{"formula": "intermetallic WNi2", "sg": "No. 191", "case": "(10-10) surface, 7.0-Å-thick slab", "xc": "AM05", "workfunction [eV]": 4.57}
{"formula": "full-Heusler TiMn2Ge", "case": "(110) surface, 6.1-Å-thick slab", "xc": "DFT (r2SCAN)", "remark": "doubtful", "workfunction [eV]": 4.46}
{"formula": "intermetallic MgYRh", "sg": "No. 62", "case": "(010) surface, 8.1-Å-thick slab", "xc": "r2SCAN+SOC", "workfunction [eV]": 3.37}
{"formula": "intermetallic Pd2AgCuIn", "sg": "No. 160", "case": "(11-20) surface, 4.3-Å-thick slab", "xc": "DFT-PBEsol", "workfunction [eV]": 4.49}
{"formula": "Sr2TcO4 (strontium technetium oxide)", "case": "(001) film, ~13 Å thick, outermost Sr replaced by Pb", "xc": "DFT (r2SCAN)", "workfunction [eV]": 2.60}
{"formula": "intermetallic Ti4GaSn", "sg": "No. 187", "case": "(11-20) surface, 4.6-Å-thick slab", "xc": "TM", "workfunction [eV]": 4.28}
{"formula": "intermetallic Ru2PtNiAl4", "sg": "No. 166", "case": "(11-20) surface, 8.4-Å-thick slab", "xc": "hybrid DFT (HSE06)", "workfunction [eV]": 4.90}
{"formula": "intermetallic TaPd3", "sg": "No. 11", "case": "(001) surface, 9.0-Å-thick slab", "xc": "r2SCAN+SOC", "workfunction [eV]": 4.81}
{"formula": "AuCu2", "sg": "I4/mmm", "case": "(110) surface, 10.8 Å film", "xc": "DFT (LDA)", "workfunction [eV]": 5.31}
{"formula": "BaZn2AlGe", "sg": "I4mm", "case": "(100) surface, 13.3 Å film", "xc": "DFT-PBEsol", "workfunction [eV]": 3.39}
{"formula": "intermetallic Y2ScZn", "sg": "No. 99", "case": "(110) surface, 4.8-Å-thick slab", "xc": "WC", "workfunction [eV]": 2.39}
{"formula": "HfN (hafnium nitride)", "sg": "No. 194", "case": "(10-10) surface, 8.1-Å-thick slab", "experiment": "HfN (Fm-3m): work function = 3.7 eV", "xc": "MS-B86bl", "workfunction [eV]": 3.67}